Simulation summary

gas-phase insertion Si(CH3)3(N(CH3)2) + SiCl2 → CH3N(CH3)Si(CH3)2SiCl2CH3 by ωB97M-V//ωB97X-D3(BJ) => ΔG of reaction at 400 °C and 1 bar -22.3 kJ/mol